Calculated properties

With HSE06, we obtain for ZrSi2O6 in No. 21 (at 3 gigapascals) a computed band gap of 6.80 eV.
With HSE06, we obtain for SnPbSr2O6 in No. 225 a computed band gap of 1.36 eV.